Calculated properties

Compound  Space group  Method  Result
AuCsF3  C2/m, monoclinic  HSE06  calculated least direct gap 2.09 eV; calculated band gap with spin-orbit coupling 2.00 eV; calculated least direct gap with spin-orbit coupling 2.00 eV
RhLiKF6  P312, trigonal  HSE06  calculated least direct gap 2.27 eV
ThPbCs2S4  P2/m, monoclinic  HSE06  calculated least direct gap 2.76 eV; calculated band gap with spin-orbit coupling 2.38 eV; calculated least direct gap with spin-orbit coupling 2.74 eV
PuIn2KCl6  R3, rhombohedral  r2SCAN+rVV10  calculated least direct gap 1.14 eV; calculated band gap with spin-orbit coupling 0.99 eV